First-principles data

When the V_N defect in SrMg2N2 (space group P-3m1) (in the growth environment that most promotes this defect) is calculated with r2SCAN with HSE06 band edges (remark: further charges may be stable), the formation energy with the Fermi level at midgap is 1.22 eV.
When the N_i defect in hexagonal gallium mononitride (in the growth environment that most promotes this defect) is calculated with r2SCAN with HSE06 band edges, the formation energy with the Fermi level at midgap is 5.31 eV.
When the Mg_La defect in lanthanum oxytelluride (space group I4/mmm) (in the growth environment that most promotes this defect) is calculated with r2SCAN with HSE06 band edges, the formation energy with the Fermi level at midgap is 0.59 eV.
We ran r2SCAN with HSE06 band edges on the V_P defect in HgP2 (space group P43212) (Wyckoff site 8b, x = 0.02, y = 0.02, z = 0.63, growth conditions minimizing the defect formation energy) (remark: further charges may be stable) and found that its formation energy with the Fermi level at midgap is 1.54 eV.
We ran r2SCAN with HSE06 band edges on As on Si's site in Si5O(PO4)6 (space group R-3) (site 6c at 0 0 0.18, in the growth that favours it most) and found that its formation energy with the Fermi level at midgap is 1.34 eV.
When the S_N defect in MgHfN2 (space group I41/amd) (in the growth environment that most promotes this defect) is calculated with r2SCAN with HSE06 band edges, the formation energy with the Fermi level at midgap is 1.34 eV.
When the Zn_Sc defect in ZnSc2S4 (space group Fd-3m) (in the growth environment that most promotes this defect) is calculated with r2SCAN with HSE06 band edges, the formation energy with the Fermi level at midgap is 1.39 eV.
When the V_Li defect in LiBa2ReN4 (space group P21/m) (in the growth environment that most promotes this defect) is calculated with r2SCAN with HSE06 band edges (remark: further charges may be stable), the formation energy with the Fermi level at midgap is 0.97 eV.
When the Si_B defect in cesium fluoroborate (space group Pnma) (in the growth environment that most promotes this defect) is calculated with r2SCAN with HSE06 band edges, the formation energy with the Fermi level at midgap is -0.03 eV.
When the N_O defect in Sr2ZrO4 (space group Pbam) (4g position, fractional coordinates 0.21, 0.05, 0, growth environment where the defect forms most readily) is calculated with r2SCAN with HSE06 band edges (remark: further charges may be stable), the formation energy with the Fermi level at midgap is 1.18 eV.
When the Ni_W defect in 2H-tungsten(IV) selenide (in the growth environment that most promotes this defect) is calculated with r2SCAN+rVV10 with HSE06 band edges (remark: further charges may be stable), the formation energy with the Fermi level at midgap is 2.58 eV.
When the Mo_As defect in cristobalite-type boron arsenate (in the growth environment that most promotes this defect) is calculated with r2SCAN with HSE06 band edges, the formation energy with the Fermi level at midgap is 1.19 eV.
When Ga vacancy in Ga2AlN3 (space group Imm2) (in the growth that favours it most) is calculated with r2SCAN with HSE06 band edges, the formation energy with the Fermi level at midgap is 6.91 eV.
When the Pr_Rb defect in rubidium molybdenyl iodate (space group Pna21) (in equilibrium with the host's decomposition products) is calculated with r2SCAN with HSE06 band edges (remark: further charges may be stable), the formation energy with the Fermi level at midgap is 2.32 eV.
When Al on Zn's site in Ba2ZnO3 (space group C2/c) (in the growth that favours it most) is calculated with r2SCAN with HSE06 band edges, the formation energy with the Fermi level at midgap is -0.53 eV.
We ran r2SCAN+rVV10 with HSE06 band edges on the Co_Ga defect in GaTeF (space group Pm) (Wyckoff site 1b, x = 0.14, y = 0.5, z = 0.52, growth conditions minimizing the defect formation energy) and found that its formation energy with the Fermi level at midgap is 1.08 eV.